Simulation summary

At the transition-state theory on r2SCAN+rVV10 level, the reaction SiHCl3(g) → SiHCl2* + Cl* (dissociative adsorption) at the two atoms of one dimer (bare Si and bare Si) on Si0.5Ge0.5(001)-2×1 with co-adsorbed H on surrounding sites (surface supercell of 2.46 nm²) (remark: this method missed its lab check on barriers; one random arrangement of the alloy) shows a log10 of the rate in s⁻¹ per unoccupied site for gas-phase reactant at 1 Torr crossing the barrier at 400 °C of 1.6, a log10 of the rate in s⁻¹ per unoccupied site for gas-phase reactant at 1 Torr crossing the barrier at 600 °C of 1.6, a log10 of the rate in s⁻¹ per unoccupied site for gas-phase reactant at 1 Torr crossing the barrier at 800 °C of 1.6, a log10 of the rate in s⁻¹ per unoccupied site for gas-phase reactant at 1 Torr crossing the barrier at 1000 °C of 1.7, a log10 of the surface reaction rate constant in s⁻¹, starting from the adsorbed state, at 400 °C of 9.9 and a log10 of the surface reaction rate constant in s⁻¹, starting from the adsorbed state, at 600 °C of 10.4.